Simulation summary

* diamond cubic elemental silicon (Fd-3m), tin–nitrogen complex (Sn_Si–N_i), charge +1, Cs symmetry, local vibrational mode: the 2nd highest of 3: DFT (r2SCAN) (remark: the structure may be metastable in r2SCAN) harmonic wavenumber 796 cm-1, harmonic wavenumber (64-site cell, one k-point) 810 cm-1, harmonic wavenumber (¹⁵N in place of ¹⁴N at the defect's N) 777 cm-1
* α-cristobalite SiO2(101) surface with 4.9 single silanol groups per nm², band of the umbrella of CH3 bonded to C (2 modes per cell) at the reacting site after the step O-H* + Hf(MeCp)2Me(OMe) → O-Hf(MeCp)2(OMe)* + CH4, cell covering 1.6 square nanometres: rev-vdW-DF2 (remark: such values missed their lab check in r2SCAN+rVV10; the product may have lower forms) harmonic wavenumber (intensity-weighted mean) 1369 cm-1